Calculated properties

α-NiS was studied in LDA, where its softest optical mode frequency at q = 0 (negative if unstable) equals 101.8 1/cm.

Within r2SCAN, AlB2-type TaB2 is found to have a softest optical mode frequency at q = 0 (negative if unstable) of 408.4 1/cm.

Within PBEsol, CaCl2 in Fm-3m (+1.12% shear deformation between [110] and [001]) is found to have a softest optical mode frequency at q = 0 (negative if unstable) of 155.1 1/cm and an average high-frequency dielectric constant of 3.223.

Within rev-vdW-DF2, HgTe in P3221 is found to have a softest optical mode frequency at q = 0 (negative if unstable) of 24.59 1/cm.